Simulation summary

Formula	Symmetry	Case	Functional	Remark	Result
gas-phase reaction In(OtBu)3 → In(OH)(OtBu)2 + Me2C=CH2	-	-	transition-state theory on r²SCAN-D4//PBE0-D3(BJ)	not checked against measurements	log10 of the high-pressure-limit rate constant in s⁻¹ at 200 °C -10.1; log10 of the high-pressure-limit rate constant in s⁻¹ at 300 °C -5.7; log10 of the high-pressure-limit rate constant in s⁻¹ at 400 °C -2.7
breakdown of W(CO)₂ already adsorbed on tungsten (110) into W(CO)* and CO*	-	-	rev-vdW-DF2	this method puts whole depositions too far uphill	energy of reaction with all species adsorbed separately 0.86 eV
otherwise H-terminated Si(111)	-	band of the antisymmetric deformation of SiH3 bonded to Si (2 modes per cell) at the reacting site after the step SiH4(g) → SiH3* + H* (at two neighbouring top atoms (bare Si and bare Si)), supercell cross-section 1.2 nm²	rev-vdW-DF2	the product may have lower forms	ω_harm (intensity-weighted mean) 905 1/cm
dysprosium(III) oxide	Ia3̄, #206	Ti-for-Dy substitution, Wyckoff 8a site, 6-fold coordinated by O, mean neighbour distance 2.28 Å	r²SCAN with HSE06 band edges	this method missed its lab check on levels	ZPL (h⁺ capture at q = 0) 3.95 eV; E_rel (h⁺ capture at q = 0) 1.07 eV; avg. phonon energy (h⁺ capture at q = 0) 61 meV; HR factor S, lower limit (h⁺ capture, charge state 0) 17.5; ΔEb (classical, nonradiative hole capture, q = 0) 1.94 eV; spectral width of the emission at room temperature (h⁺ capture, initial q = 0) 0.66 eV
Al(CH₃)₃ adsorbed on Al-terminated γ-TiAl(110)	-	-	detailed balance with unit sticking on optB88-vdW//rev-vdW-DF2	the same calculation in rev-vdW-DF2 missed its lab check on binding energies; some starts fell apart, so it may be short-lived	desorption rate constant at 200 °C, log10(k/s⁻¹) 8.5; desorption rate constant at 300 °C, log10(k/s⁻¹) 10.1; desorption rate constant at 400 °C, log10(k/s⁻¹) 11.2
the aqueous cleavage of the Al-O bond of Al(OH)2(H2O)-OSi(OH)3 (a cluster model of a silicate of Al) by HCl	-	3 further explicit waters, etchant at 1 mol/L, its parts already together, a path on which the metal first binds the new group	ωB97M-V/SMD//B3LYP-D4	this method missed its lab check; the metal has fewer neighbors than in many solids, so may react far more easily than its film; the metal may hold too few waters; ωB97M-V's barriers on metals are below measured ones; forms with a further bridge, which can be much lower, were left out	electronic part (gas phase) of the Gibbs activation barrier at 25 °C 35.8 kJ/mol; implicit solvation contribution to the free energy barrier at 25 °C -6.4 kJ/mol; zero-point component ΔE_ZPE of the Gibbs activation energy at 25 °C 4.1 kJ/mol; thermal enthalpy term in the activation free energy at 25 °C -5.2 kJ/mol; entropy term (-TΔS) of the free energy barrier at 25 °C 13.9 kJ/mol
clean Ir(111)	-	Cl atom (in Cl3OW; bonded to W) of reacted WOCl4 (split into Cl3OW (on Ir) and Cl (on Ir)), adsorbate coverage of 0.98 per nm²	r²SCAN ΔSCF on r²SCAN+rVV10 geometries	not checked against measurements; other products may be lower	initial-state contribution to the Cl 2p3/2 core-level shift relative to Cl bonded to W in gas-phase WOCl₄, with the work function of the adsorbate-free surface added -0.05 eV
La₂O₃(0001) (hexagonal, hydroxylated, 10.0 OH/nm²)	-	band of the O-H stretch of hydrogen-bonded OH bonded to three La (one mode per cell), supercell cross-section 1.2 nm²	r²SCAN+rVV10	such values missed their lab check in r2SCAN+rVV10; one of several forms of this termination	wave number (harmonic) 3085 1/cm; harmonic frequency with H replaced by D 2252 1/cm
PtLa	Cmcm, #63	-	RPBE	not checked against measurements	areal ballistic conductance for transport normal to the (111) plane 0.686 ×10¹⁵ S/m²; orientation-averaged ballistic conductance per unit area 0.633 ×10¹⁵ S/m²
monoclinic hafnium dioxide	P2₁/c, #14	As interstitial defect, lowest-energy state along the hop path	HSE06	not checked against measurements	minimum principal component of the elastic dipole tensor, charge state +3, Fermi level at the valence band maximum (positive for expansion) 14.6 eV; middle of the three eigenvalues of the elastic dipole P, charge state q = +3, Fermi level pinned at the VBM, P > 0 for expansion 27.2 eV; elastic dipole tensor, max. principal value (q = +3, EF at VBM, > 0 for expansion) 32.4 eV
RhCl₃/Rh(111)	-	-	rev-vdW-DF2	some starts fell apart, so it may be short-lived	ΔZPVE on adsorption 0.02 eV; Bader net charge Q_ads -0.74 e; ΔΦ upon adsorption (1 adsorbate per 1.01 nm²) 0.07 eV; harmonic ν_max of the adsorbate 245 1/cm
C₆H₆ adlayer on Si-terminated C54-TiSi₂(111)	-	cell cross-section 1.82 nm^2	rev-vdW-DF2	a forced packing, past saturation	φ (coverage 4.4 nm⁻²) 3.59 eV; average Bader charge per adsorbate at a coverage of 4.4 nm⁻² -1.20 e
gaseous W(tBu)Cl5	-	name: (tert-butyl)pentachlorotungsten	r²SCAN-D4//ωB97X-D3(BJ)	not checked against measurements	IP_vert 9.00 eV; adiabatic ionization potential with rearrangement of the cation 6.83 eV; vertical electron affinity EA_v 3.11 eV; adiabatic electron affinity 3.46 eV; anion vertical electron detachment energy (VEDE) 3.56 eV
a 6-atom Ru cluster on bare β-Si3N4(0001)	-	lowest form found, unreacted with the surface	HSE06+D3(BJ)//r²SCAN+rVV10	the same calculation in r2SCAN+rVV10 missed its lab check; the program warned about an electronic state; the surface is metastable, as it has a lower form	energy per atom to break the cluster up completely into isolated adatoms on the surface -0.05 eV; binding energy per atom relative to free atoms (positive = bound) 5.05 eV; splitting energy into 4-atom + 2-atom adsorbed clusters 0.32 eV
gaseous VOF	-	name: fluorooxovanadium	CCSD(T)//ωB97X-D3(BJ)	not checked against measurements	adiabatic ionisation potential (AIP) 8.64 eV; vertical electron affinity EA_v 1.46 eV; adiabatic electron affinity 1.61 eV; anion vertical electron detachment energy (VEDE) 1.65 eV
wurtzite AlN co-doped with Zn (8.33% of cation sites) and Si (8.33% of cation sites)	-	(0001) film, equibiaxial strain +1%, one SQS realization, cell contents Al₄₀Zn₄Si₄N₄₈	HSE06 on r²SCAN+rVV10 geometries	this method missed its lab check	calculated band gap Eg (counting any defect levels) 4.5 eV